{"formula": "WMoN2", "sg": "P63/mmc", "xc": "PET-OMat-S (machine-learned potential)", "enthalpy of formation [eV per atom]": -0.35}
{"formula": "rock-salt MnO", "sg": "Fm-3m", "case": "Au substituting for Mn, 1 in 16", "xc": "GGA-PBE", "remark": "not the ground state", "a [Å]": 4.499, "⟨d⟩ from the doped site to its 6 NNs [Å]": 2.625, "ΔV_atom/V_atom [%]": 3.789}
{"formula": "Hf1 S8 Sn2 Zr1", "sg": "Pm", "case": "freestanding sheet, thickness 1 layer", "xc": "r2SCAN+D3(BJ)-ATM", "ionization potential [eV]": 6.93}
{"formula": "TiNiSi2", "sg": "P4/mmm", "xc": "GGA-PBEsol", "density of states within about 0.4 eV of the Fermi energy [states/eV per atom]": 0.506}
{"formula": "Mg3Au", "sg": "P63/mmc", "case": "(0001) surface, 12.9 Å film", "xc": "LDA", "work function Φ [eV]": 3.45}
{"formula": "wurtzite magnesium oxide", "sg": "P6₃mc", "case": "(10-10)-oriented surface, 8.6 Å thin film", "xc": "HSE", "ionization potential [eV]": 6.56, "lab value": "MgO (Fm-3m): ionisation energy 9.1 eV (UPS)"}
{"formula": "Be1 Cs1 F4 Na1", "sg": "P6₃", "xc": "HSE06@PBE", "theoretical band gap [eV]": 8.50}
{"formula": "As2Se2S", "case": "sheet", "xc": "GGA-PBE", "theoretical band gap [eV]": 1.52}